Calculated properties

a Rb2In2Sb2I(105) slab in I4/mmm was studied in DFT (PBEsol), where its γ_surf equals 0.19 J/m2.

Within r²SCAN+rVV10, a PbSn3O8(010) slab in P2 is found to have a γ_surf of 1.56 J/m2.

Within r2SCAN meta-GGA, a Ba2Ni2Cu(0001) slab in R-3m (spin-restricted) is found to have a γ_surf of 0.25 J/m2.

a Ti2MoC2N(10-10) slab in P63/mmc was studied in r2SCAN meta-GGA, where its γ_surf equals 2.25 J/m2.

a Nd2SbO(110) slab in P4/nmm was studied in r2SCAN meta-GGA, where its γ_surf equals 0.88 J/m2.

Within r2SCAN meta-GGA, a Sr3YO4(111) slab in I4/mmm is found to have a γ_surf of 0.53 J/m2.

Within r2SCAN meta-GGA, a Pt6Sn2B(210) slab in Fm-3m (remark: perhaps lowered by a distortion) is found to have a γ_surf of 0.72 J/m2.

The (100) surface of Ge3SiS8 in P-4 was studied in r²SCAN+rVV10 (remark: may be polar), where its γ_surf equals 0.66 J/m2.

Within r2SCAN meta-GGA, a BeB2CN4(102) slab in I-4 is found to have a γ_surf of 2.31 J/m2.

a CaV2O6(100) slab in Pmn21 was studied in r2SCAN meta-GGA, where its γ_surf equals 0.53 J/m2.

a CuAl6Ge2(10-10) slab in P-62m was studied in r2SCAN meta-GGA, where its γ_surf equals 0.60 J/m2.

a TiBr2(0001) slab in P63/mmc was studied in r²SCAN+rVV10, where its γ_surf equals 0.14 J/m2.

an Ag2MgTe2(110) slab in Fdd2 was studied in r²SCAN+rVV10, where its γ_surf equals 0.36 J/m2.

a ScTi2Ru3(11-21) slab in P-3m1 was studied in r2SCAN meta-GGA, where its γ_surf equals 2.71 J/m2.

Within r2SCAN meta-GGA, a Fe4Ni3(02-1) slab in P-1 is found to have a γ_surf of 2.30 J/m2.

a Pt2B(10-10) slab in P63/mmc was studied in r2SCAN meta-GGA, where its γ_surf equals 1.21 J/m2.

Within r2SCAN meta-GGA, the (001) surface of Hf3ZrNb2Al2 in Pmmm is found to have a γ_surf of 2.01 J/m2.

a Ba2Sr3P3H(201) slab in C2/m was studied in r2SCAN meta-GGA, where its γ_surf equals 0.64 J/m2.

Within r2SCAN meta-GGA, an ordered Mg2Ge0.5Si0.5(310) slab in Cmmm (remark: perhaps lowered by a distortion) is found to have a γ_surf of 0.58 J/m2.

The (211) surface of TcTeSe in F-43m was studied in r²SCAN+rVV10, where its γ_surf equals 0.90 J/m2.

Within r2SCAN meta-GGA, a Li5GeP3(010) slab in Imm2 is found to have a γ_surf of 0.44 J/m2.

Within r2SCAN meta-GGA, a ZnGaGeN3(102) slab in P21 (remark: may be polar) is found to have a γ_surf of 1.91 J/m2.

Within r²SCAN+rVV10, a Cs2TlAs4P3(22-1) slab in Cc is found to have a γ_surf of 0.22 J/m2.

a MgB2O4(110) slab in I-4 was studied in r2SCAN meta-GGA, where its γ_surf equals 0.99 J/m2.

Within r²SCAN+rVV10, the (0001) surface of Na4HgP2 in R-3m is found to have a γ_surf of 0.29 J/m2.

The (112) surface of Li2NiSi in P42/mmc (no spin) was studied in r2SCAN meta-GGA, where its γ_surf equals 0.86 J/m2.

a β-BiI(40-1) slab was studied in r²SCAN+rVV10, where its γ_surf equals 0.16 J/m2.

Within r²SCAN+rVV10, a NaBiSe2(10-14) slab in R-3m is found to have a γ_surf of 0.39 J/m2.

a Cs3TlCu4Ge4Se12(101) slab in P4cc was studied in r2SCAN meta-GGA, where its γ_surf equals 0.21 J/m2.

Within r2SCAN meta-GGA, a KTaO2(0001) slab in P63/mmc (remark: may be polar) is found to have a γ_surf of 1.88 J/m2.

a BaNi3P7(12-32) slab in R3m was studied in r2SCAN meta-GGA, where its γ_surf equals 0.35 J/m2.

Within r2SCAN meta-GGA, a ScWC(211) slab in F-43m is found to have a γ_surf of 2.11 J/m2.